LuHI2 in P63/mmc, #194, -0.8% [11-20] uniaxial strain | ωB97X | calculated E_gap: 8.05 eV
Al3WCo2 in P-4m2, #115 | HSE06 | calculated E_gap: 0.00 eV
ZnSn2O3 in P21/m, #11 | HSE06 | calculated E_gap: 1.28 eV
Pb3Te2Br2 in C2/m, +1.5% biaxial strain in the (001) plane, other dimensions held | GLLB-SC | calculated E_gap: 2.09 eV
C8H12 in C2/c, #15, under an applied pressure of 4 GPa | HSE06+D3(BJ) | calculated E_gap: 7.30 eV
defect chalcopyrite HgGa2Se4 in I-4, +3% uniaxial strain along [001], other dimensions held | PBEsol | calculated E_gap: 0.90 eV [experiment: unstrained HgGa2Se4 (I-4): band gap = 1.95 eV (300 K, unpolarized, optical absorption)]
CoMnSi in I4mm, #107, lattice fixed to that of MnCoGe | WC | calculated E_gap: 0.00 eV
InBN2 in P-6m2, #187, lattice fixed to that of GaBN2 | LAK | calculated E_gap: 0.00 eV